Calculated properties

monoclinic Au5Ba4Ge3 [Cm], neutral Au on the Ge site (AuGe) (next to 2 Au and 1 Ge), 36-atom simulation cell, with respect to the elemental phases
functional: PET-OMat-S (machine-learned potential)
formation enthalpy: -0.07 eV

orthorhombic MnYSi [Pnma], neutral Si on the Mn site (SiMn), 24-atom simulation cell, with respect to the elemental phases
functional: r2SCAN+rVV10
remark: doubtful: it includes the strain energy of another functional's geometry
formation enthalpy: 0.42 eV

orthorhombic Hg2CdSeTe2 [Imm2], (100) surface, 6.8 Å thick film
functional: GGA-PBEsol
VBM depth below vacuum: 5.04 eV

hexagonal Mn2Hf [P6_3/mmc], (10-10) surface, 4.2 Å thick film
functional: GGA-PBEsol
surface energy: 2.82 J m-2

trigonal RhSrO6I [P312], (11-20) surface, 5.2 Å thick film
functional: HISS+SOC
VBM depth below vacuum: 7.49 eV

Ta3NbNi16Al4 [P-43m]
functional: r²SCAN
volume per atom: 12.1 Å³/atom

SrCu4As2 [P42/mnm], Mg substituting for Cu, 1 in 16
functional: LDA
remark: doubtful: it includes the strain energy of another functional's geometry
substitution energy E_sub: -0.59 eV

rhombohedral Sb2Se2Te [R-3m], Te-site I (ITe), 1-in-7 replacement
functional: r2SCAN+D4
substitution energy E_sub: 0.02 eV